Q: What does rev-vdW-DF2 give for the band of the bend of OH bonded to Ru and Si (mixed with the rock of CH3 bonded to C; one mode per cell) at the reacting site after the step O-H* + Ru(EtCp)(dmpd) → O-Ru(dmpd)* + EtCpH (dmpd = 2,4-dimethylpentadienyl) on SiO2(101) (α-cristobalite, 4.9 single silanols/nm²) (1.6 nm² cell) (remark: not checked against measurements; the product may have lower forms)?
A: The infrared intensity I_⊥ (per cell, field perpendicular to the surface plane) is 16 km/mol.